r²SCAN predicts that a bromine dopant on a selenium site in rhombohedral HgGa4As4Se (R3m) (site fraction 1/4) (remark: doubtful) has an energy of substitution of 0.34 eV.